| Formula | System | Method | Remark | Energy relative to the preferred configuration with 3m site symmetry [eV] | Mean nearest-neighbour distance of beryllium [Å] | min. NN distance of Be [Å] | Longest bond distance from Be to its first coordination shell [Å] | Magnitude of the Be off-centring from the lattice site [Å] | net magnetic moment per dopant [Bohr magnetons] |
|---|---|---|---|---|---|---|---|---|---|
| 4H-SiC (space group P6₃mc) with 1.56% of the C atoms replaced by Be (7.6×10²⁰ cm⁻³) | periodic array of neutral dopants, site beside 4 Si (quasi-cubic), at the undoped r2SCAN lattice, a competing form, moved to the site beside 4 Si (hexagonal), site symmetry 3m | r2SCAN | not checked against measurements | 0.02 | 2.043 | 1.990 | 2.061 | 0.07 | 2 |